DFT results

At the vdW-DF-cx level, FeTaP2I2 in No. 187 shows a N(E) within ~0.2 eV of EF of 0.620 states/eV per atom, a spin polarization near the Fermi level of -30.88 % and a largest atomic spin magnetic moment of 1.218 μ_B.
At the PBEsol level, NiAl7 in No. 12 (remark: doubtful: the k-mesh, or the interpolation on it, may be too coarse) shows a N(E) within ~0.2 eV of EF of 0.408 states/eV per atom.
At the PBE+D3(BJ) level, MgZnCu in No. 74 shows a N(E) within ~0.2 eV of EF of 0.232 states/eV per atom.
According to PBE, AlSb in No. 194 has a N(E) within ~0.2 eV of EF of 0.615 states/eV per atom.
According to LDA, Mo2TiS6 in C2/m (on the lattice of Hf2TiS6) has a N(E) within ~0.2 eV of EF of 0.382 states/eV per atom.
At the PBEsol level, Ba2FeSnO6 in No. 123 (remark: doubtful) shows a N(E) within ~0.2 eV of EF of 0.100 states/eV per atom and a spin polarization near the Fermi level of 11.10 %.
At the RPBE level, RuPtPdNi in Pmmm shows a N(E) within ~0.2 eV of EF of 1.497 states/eV per atom and a ⟨vF⟩ of 3.033 10⁵ m/s.
At the PBE level, CsCu4S3 in No. 123 (constrained to the RbCu4S3 lattice) shows a N(E) within ~0.2 eV of EF of 0.504 states/eV per atom.
At the PW91 level, TaW in No. 65 shows a N(E) within ~0.2 eV of EF of 0.755 states/eV per atom and a ⟨vF⟩ of 6.306 10⁵ m/s.
According to LDA, NbNi3 in No. 221 (at 7.5 GPa) has a N(E) within ~0.2 eV of EF of 1.654 states/eV per atom, a ⟨vF⟩ of 1.658 10⁵ m/s and a largest atomic spin magnetic moment of 0.000 μ_B.
At the PBEsol level, RuCoNi2 in No. 216 shows a N(E) within ~0.2 eV of EF of 1.577 states/eV per atom, a ⟨vF⟩ of 1.647 10⁵ m/s, a spin polarization near the Fermi level of 2.68 % and a largest atomic spin magnetic moment of 1.701 μ_B.
At the LDA level, VNbS4 in No. 65 (+3% equibiaxial strain in (001)) shows a N(E) within ~0.2 eV of EF of 0.715 states/eV per atom, a spin polarization near the Fermi level of 15.95 % and a largest atomic spin magnetic moment of 0.280 μ_B.
At the TPSS level, Cd2TeS in No. 123 shows a N(E) within ~0.2 eV of EF of 0.178 states/eV per atom and a ⟨vF⟩ of 5.092 10⁵ m/s.
At the RPBE level, Sr2HfRuO6 in I4/m (+2% biaxial strain in the (100) plane, other dimensions held) shows a N(E) within ~0.2 eV of EF of 0.304 states/eV per atom, a spin polarization near the Fermi level of -99.54 %, a largest atomic spin magnetic moment of 1.381 μ_B, a strain-induced change in total energy of 11.60 meV atom⁻¹ and a half-trace of the in-plane stress tensor (compression negative) of 6.521 GPa.
According to PBE+D3(BJ)+SOC, Al4Se3Te3 in No. 10 has a N(E) within ~0.2 eV of EF of 0.184 states/eV per atom.
According to r²SCAN, Cu2MnN2 in No. 164 has a N(E) within ~0.2 eV of EF of 0.218 states/eV per atom, a spin polarization near the Fermi level of 44.43 % and a largest atomic spin magnetic moment of 2.573 μ_B.